Calculations on CH3CCH2 on the mixed cobalt/silicon-terminated CoSi (100) surface with rev-vdW-DF2 yield a net Bader charge of the adsorbate of -0.80 e, a work function change upon adsorption at one adsorbate per 1.17 nm² of -0.24 eV and a highest-frequency harmonic mode of the adsorbate of 3072 1/cm.

Calculations on the reactant complex of the gas-phase reaction HfCpCl3 + SiF(OSiH3)3 → HfCl3F + Si(OSiH3)3(cyclo[CHCHCHCHCH]) (singlet; second reactant: a molecular model of a fluoride; surface modeled: silica) with PBE0-D3(BJ)//ωB97X-D3(BJ) (remark: not checked against measurements) yield a H(298 K) − ΣH(free reactants, 298 K) of -29.1 kJ mol⁻¹.

Calculations on the zirconium–cadmium neutral-atom pair in isolation (most stable electronic state found, E = 0 for the dissociated atoms) with scalar-relativistic CCSD(T) (remark: not checked against measurements) yield a two-body interaction energy at 1 Å separation of 215.9 eV, a two-body interaction energy at 1.1 Å separation of 139.8 eV, a two-body interaction energy at 1.2 Å separation of 92.71 eV, a two-body interaction energy at 1.3 Å separation of 62.57 eV, a two-body interaction energy at 1.4 Å separation of 42.81 eV and a two-body interaction energy at 1.5 Å separation of 29.69 eV.

Calculations on the reaction Rh(CH3CH(CH2)CH3)F* → Rh(CH3CH(CH2)CH3)* + F* on Al/Rh-terminated RhAl(110) with rev-vdW-DF2 (remark: this method missed its lab check) yield an activation energy from the adsorbed reactant of 0.22 eV.

Calculations on an In atom (bonded to 6 O at 2.13 to 2.27 Å) in a-InGaZnO (In:Ga:Zn = 2:2:1) (pristine, quenched model 7) with LAK on r²SCAN geometries (remark: such values missed their lab check, which had only other elements; a learned potential made the glass) yield a C_Q(¹¹⁵In) of 164 MHz.

Calculations on the reaction Al(CH3CH(CH2)CH3)2(CH3)* → Al(CH3CH(CH2)CH3)(CH3)* + CH3CH(CH2)CH3* on Al-terminated Al3Ta(110) with harmonic transition-state theory on rev-vdW-DF2 (remark: this method missed its lab check on barriers; a bond is so stretched that an adsorbate may be little more than its pieces; the saddle has no imaginary mode on a rigid slab; the path may not begin at the reactant's pose) yield a log10(k_1/s⁻¹), forward step, T = 200 °C of 8.6, a log10(k_1/s⁻¹), forward step, T = 300 °C of 9.2 and a log10(k_1/s⁻¹), forward step, T = 400 °C of 9.7.

Calculations on gaseous BCl2(NEt2) (name: dichloro(diethylamino)borane) with ωB97M-V//ωB97X-D3(BJ) (remark: the ion is at best metastable) yield a proportion of B 2p character in the extra electron's orbital in the optimised anion structure of 38 %, a proportion of B 2s character in the extra electron's orbital in the optimised anion structure of 17 %, a proportion of Cl 3p character in the extra electron's orbital in the optimised anion structure of 14 %, a proportion of N 2p character in the extra electron's orbital in the optimised anion structure of 11 %, a proportion of the added electron's orbital lying outside the occupied shells of the free atoms at the optimized anion geometry of 14 % and a r_rms (added-electron orbital, anion at its optimized geometry) of 2.2 angstrom.

Calculations on the reaction [C6H6N]* + WF6 → F* + [C6H6N]WF5 at a full inhibitor layer of aniline (bound by aniline + OH* → C6H6N* + H2O; 4.5 per nm²), less one molecule per cell, on a-Al2O3 with a surface OH coverage of 7.2 per nm² (1.11 nm² supercell, gas pressure 10 Pa) with transition-state theory on rev-vdW-DF2//r²SCAN+rVV10 (remark: not checked against measurements; from a constrained structure, not a true saddle; one patch of a glass that a learned potential made; the slab has a lower form; with estimated vibrations) yield an Arrhenius activation energy referenced to the adsorbed state at 400 °C of 1.39 eV, a log10 k_fwd (k_fwd in s⁻¹, adsorbed reactant) at 400 °C of 2.9 and a log10 of the reaction probability at 400 °C of -11.8.

Calculations on the Cu_{i} defect in alpha-quartz SiO2 (charge 0, spin 1/2, about C2 symmetry, nucleus: O with 2 Si at 1.61 to 1.62 Å, 3.35 Å from the atom with the most spin, mean of 2 alike) with HSE06 hybrid DFT (remark: this charge is never the stable one) yield a ¹⁷O isotropic hyperfine coupling constant of -6.84 MHz, an anisotropic ¹⁷O hyperfine coupling constant b (A∥ = a + 2b) of -0.74 MHz, an e²qQ/h for ¹⁷O of -5.48 MHz, a η of 0.12, a Voronoi atomic spin population ρ of 0.011 electrons and a s contribution to the site's PAW-sphere spin magnetisation of 0.001 electrons.

Calculations on the S_{i} defect in Nb in Im-3m with LAK + defect scattering theory yield a dρ_0/dc (c → 0) of 8.70 μΩ cm per at.%.

Calculations on the Co_{Hf} defect in ordered Hf0.5Zr0.5O2 in Pc (N↑ − N↓ equivalent to 4 μB at q = -1 and 3 μB at q = -2) with DD-r²SCAN (remark: a real capture probably passes through an excited state; the host also self-traps holes; from an extrapolated curve; such barriers missed their lab check, and real ones can be far lower) yield a classical barrier for hole capture at charge state -2 (configuration-coordinate diagram) of 0.48 eV.

With HSE06 hybrid DFT, we obtain for HfOsSi in P-62m (crystal structure from r2SCAN) a v_F (Fermi-surface average) of 6.68 ×10⁵ m/s.

Calculations on the gas-phase reaction MoF2 → MoF + F with a collision-limit estimate on r²SCAN-D4//PBE0-D3(BJ) (remark: not checked against measurements) yield a log10(k∞,max/s⁻¹) at 200 °C of -40.2, a log10(k∞,max/s⁻¹) at 300 °C of -30.4 and a log10(k∞,max/s⁻¹) at 400 °C of -23.5.

With transition-state theory on CCSD(T)//PBE0-D3(BJ), we obtain for the gas-phase reaction Ru(EtCp)(dmpd) + HF → Ru(EtCp)F + Hdmpd (dmpd: 2,4-dimethylpentadienyl) (remark: not checked against measurements; the saddle lies below the separated products; the barrier from the reactants' complex may be much higher) a log10 of the pseudo-first-order rate constant in s⁻¹ at 100 Pa of co-reactant and 200 °C of -9.2, a log10 of the pseudo-first-order rate constant in s⁻¹ at 100 Pa of co-reactant and 300 °C of -5.7 and a log10 of the pseudo-first-order rate constant in s⁻¹ at 100 Pa of co-reactant and 400 °C of -4.5.

Calculations on a two-quintuple-layer α-In2Se3 slab with stacking sequence AcBbA-BcCaB and both tetrahedral sides adjoining the van der Waals gap (+4% equibiaxial strain, bottom-up stacking notation, uppercase anions) with DFT-LDA (remark: not checked against measurements) yield a VB edge position relative to E_vac on the upper side of -6.658 eV and a conduction band minimum relative to the top vacuum level of -6.287 eV.

Calculations on the reaction Ru(cymene)(tmm)(g) + 2 (CH3)3CNH2(g) → Ru(s) + 10 C2H4(g) + 2 HCN(g) (cymene: p-cymene, tmm: trimethylenemethane) with optB88-vdW//rev-vdW-DF2 (remark: this method missed its lab check, putting depositions too far uphill) yield a ΔE_elec of reaction of 9.83 eV, a reaction free energy ΔG(T = 200 °C, p_i = 1 bar for each gas) of 1.78 eV, a reaction free energy ΔG(T = 300 °C, p_i = 1 bar for each gas) of 0.30 eV and a reaction free energy ΔG(T = 400 °C, p_i = 1 bar for each gas) of -1.17 eV.

With one-shot HSE06 on r²SCAN+rVV10 orbitals and geometries, we obtain for an isolated ZnO(0001) slab of 6 cation planes built from the P6_3mc wurtzite phase (2×2 supercell, 2 NH2⁻ adsorbed on the positive surface and as many H⁺ on the negative surface per 36 Å² cell) (remark: not checked against measurements) a surface energy σ (mean of both faces, relative to the crystal and free NH3 at 0 K) of 0.59 J m-2 and an E_rel (refs. bulk P63mc WZ and free NH3, 0 K) of 111.4 meV per cation.

Calculations on a Ga atom (bonded to 4 O; 2.73 Å from the defect) at an O vacancy (charge +2; the missing O was bonded to 2 In and 1 Zn; nearest metals In at 2.5 Å, In at 2.5 Å, Zn at 2.6 Å, Ga at 2.7 Å and Ga at 3.4 Å) in a-InGaZnO (In:Ga:Zn = 2:1:1) with HSE06 on r²SCAN geometries (remark: such values missed their lab check; a learned potential made the glass) yield a ⁷¹Ga quadrupole coupling constant (C_Q) of 22.4 MHz.

Calculations on removal of one neutral fluorine atom from CF2ClBr⁺ in vacuum to leave CFClBr⁺ with ωB97M-V//ωB97X-D3(BJ) (remark: not checked against measurements) yield a 0 K dissociation energy of 1.95 eV.

Calculations on an In atom (bonded to 6 O; 3.65 Å from the defect) at an O vacancy holding two H (charge 0; as two H on metals; the missing O was bonded to 3 In and 1 Zn; nearest metals In at 2.1 Å, In at 2.3 Å, Zn at 2.3 Å, In at 2.4 Å and Zn at 2.9 Å) in amorphous InGaZnO4 (a-InGaZnO4) with r2SCAN meta-GGA (remark: such values missed their lab check, which had only other elements; a learned potential made the glass; includes a lasting rearrangement of the glass) yield a C_Q(¹¹⁵In) of -327 MHz and a quadrupole asymmetry parameter η of 0.69.

Calculations on the B_{i} defect in rock-salt MgO with r²SCAN with HSE06 band edges (remark: a lower state may be missing; the host's gap may be too narrow) yield an E(0/-1) - E_VBM of 5.31 eV and an E_CBM - E(0/-1) of 1.23 eV.

With PBEsol + Boltzmann transport with a constant relaxation time, we obtain for LaPdAs in P63/mmc (crystal structure from r2SCAN) (remark: the same calculation in r2SCAN missed its lab check on Hall coefficients for a constant mean free path; the mean Hall coefficient's sign depends on the scattering that is assumed; so anisotropic that a polycrystal's value can lie far from the mean) a 295 K ordinary Hall coeff. (low field, B along a, − for electrons, + for holes) of 129 ×10⁻¹⁰ m³/C, a low-field ordinary R_H (295 K, H ∥ c) of 94.9 ×10⁻¹⁰ m³/C and an ordinary Hall effect (OHE) coefficient averaged over orientations at 295 K (weak field, negative for electrons) of 118 ×10⁻¹⁰ m³/C.

With transition-state theory on r²SCAN+rVV10 with RPBE's prefactor, we obtain for a single Ru adatom on Co(0001) with 0.25 ML Mn substituted into the top layer (remark: not checked against measurements; functionals disagree on its spin; the added element's arrangement is assumed) a single-path hopping rate in the most favourable direction at 25 °C of 4.7e-08 s⁻¹, a single-path hopping rate in the most favourable direction at 100 °C of 0.00045 s⁻¹, a single-path hopping rate in the most favourable direction at 250 °C of 16 s⁻¹ and a single-path hopping rate in the most favourable direction at 400 °C of 5200 s⁻¹.

Calculations on single Cu atom on freestanding 1T-PtSe2 monolayer with one Se vacancy in the top Se layer with HSE06+rVV10 on r²SCAN+rVV10 geometries (remark: the same calculation in r2SCAN+rVV10 missed its lab check) yield a binding energy at the global-minimum site with respect to the free atom, positive if bound of 3.33 eV and a most favorable site energy, adatom on the perfect sheet as reference of -1.62 eV.